a-In-Zn-O (cation ratio In:Zn = 2:1), O atom (bonded to 3 In and 1 Zn at 1.88 to 2.24 Å), quenched, defect-free, sample ID 8 by r²SCAN (remark: such values missed their lab check; a learned potential made the glass) → ¹⁷O quadrupolar coupling constant C_Q -2.07 MHz, electric-field-gradient (EFG) asymmetry η 0.20
a-Ga-Zn-O (cation ratio Ga:Zn = 2:1), O atom (bonded to 3 Ga; 3.70 Å from the defect) at an O vacancy holding one H (charge -1; as H on metal; the missing O was bonded to 2 Ga and 1 Zn; nearest metals Ga at 1.6 Å, Zn at 1.8 Å, Ga at 3.1 Å, Zn at 3.4 Å and Ga at 3.5 Å) by HSE06 on r2SCAN geometries (remark: such values missed their lab check; a learned potential made the glass; metals trap two of the electrons) → ¹⁷O quadrupolar coupling constant C_Q 5.17 MHz
amorphous oxide with a metal composition of In:Ga:Zn = 3:2:1, O atom (bonded to 2 In and 1 Ga; to 3 In and 1 Ga without the defect; 3.79 Å from the defect) at interstitial H (charge -1; as a hydroxyl; nearest metals In at 2.5 Å, In at 2.6 Å, Ga at 2.6 Å, In at 2.6 Å and In at 2.8 Å) by LAK on r2SCAN geometries (remark: such values missed their lab check; a learned potential made the glass; it may ionize in a larger cell; metals trap two of the electrons, and in HSE06 such forms are almost never as stable as charge +1) → ¹⁷O quadrupolar coupling constant C_Q 5.21 MHz
amorphous In-Zn oxide (In:Zn = 1:2), O atom (bonded to 1 In and 3 Zn at 1.90 to 2.35 Å), defect-free, quenched sample 5 by r²SCAN (remark: such values missed their lab check; a learned potential made the glass) → ¹⁷O quadrupolar coupling constant C_Q -1.28 MHz, electric-field-gradient (EFG) asymmetry η 0.67
amorphous In-Ga oxide (In:Ga = 1:5), O atom (bonded to 1 In and 2 Ga; 3.07 Å from the defect) at an O vacancy holding one H (charge -1; as H on metal; the missing O was bonded to 1 In and 2 Ga; nearest metals In at 1.9 Å, Ga at 2.0 Å, Ga at 2.8 Å, Ga at 3.5 Å and Ga at 3.6 Å) by r²SCAN (remark: such values missed their lab check; a learned potential made the glass; it may ionize in a larger cell; metals trap two of the electrons, and in HSE06 such forms are almost never as stable as charge +1) → ¹⁷O quadrupolar coupling constant C_Q 4.91 MHz, electric-field-gradient (EFG) asymmetry η 0.45